* ZrTiO4 (C2/m), (100) surface, 6.1 Å film: PBEsol electron affinity χ 4.1 eV
* InGaAlN3 (P3m1), (11-20) surface, 6.6 Å film: PBE+D3 electron affinity χ 4.3 eV
* trigonal Li$_{2}$HfN$_{2}$ (P$\bar{3}$m1, trigonal), (10$\bar{1}$1)-oriented surface, 10.0 Å thick layer: PBE electron affinity χ 2.2 eV
* Lu$_{2}$O$_{3}$, (0001) slab, film thickness ~12 Å: WC electron affinity χ 2.8 eV